Calculated properties

According to LDA, Hf2TiRu3Al6 (space group Imm2) has an energy relative to the composition-weighted average of TiRuAl2 and HfRuAl2 in their F-43m forms of -0.929 meV atom⁻¹.